formula	space group	case	theory	remark	result
Al3Sc	Pm-3m	Al vacancy	r2SCAN + dilute-defect thermodynamics	this method missed its lab check on diffusion in compounds	apparent activation energy of defect formation at 300 °C in the perfectly stoichiometric compound 1.27 eV; E_f^eff (300 °C, 0.2 at.% excess Al) 1.69 eV; E_f^eff (300 °C, 0.2 at.% excess Sc) 0.83 eV
LiAl3	Pm-3m, #221	v_Al defect	r2SCAN + dilute-defect thermodynamics	this method missed its lab check on diffusion in compounds	apparent activation energy of defect formation at 300 °C in the perfectly stoichiometric compound 0.92 eV; E_f^eff (300 °C, 0.2 at.% excess Al) 0.95 eV; E_f^eff (300 °C, 0.2 at.% excess Li) 0.89 eV
ReAl6	Cmcm, #63	Re_Al defect, site of multiplicity 8 and symmetry 2..	r2SCAN + dilute-defect thermodynamics	not checked against measurements	apparent activation energy of defect formation at 300 °C in the perfectly stoichiometric compound 2.48 eV; E_f^eff (300 °C, 0.2 at.% excess Al) 3.73 eV; E_f^eff (300 °C, 0.2 at.% excess Re) 0.54 eV
Al3Ni2	P-3m1, #164	v_Ni defect	PBEsol + dilute-defect thermodynamics	the same calculation in r2SCAN missed its lab check on diffusion in compounds	apparent activation energy of defect formation at 300 °C in the perfectly stoichiometric compound 0.71 eV; E_f^eff (300 °C, 0.2 at.% excess Al) 0.39 eV; E_f^eff (300 °C, 0.2 at.% excess Ni) 1.24 eV
NiSi2	Fm-3m	Si on Ni's site	PBEsol + dilute-defect thermodynamics	not checked against measurements; which defect holds an off-stoichiometry is unsure	apparent activation energy of defect formation at 300 °C in the perfectly stoichiometric compound 1.12 eV; E_f^eff (300 °C, 0.2 at.% excess Ni) 2.01 eV; E_f^eff (300 °C, 0.2 at.% excess Si) -0.14 eV
NiAl	Pm-3m	Ni on Al's site	r2SCAN + dilute-defect thermodynamics	not checked against measurements	apparent activation energy of defect formation at 300 °C in the perfectly stoichiometric compound 0.68 eV; E_f^eff (300 °C, 0.2 at.% excess Al) 2.05 eV; E_f^eff (300 °C, 0.2 at.% excess Ni) 0.00 eV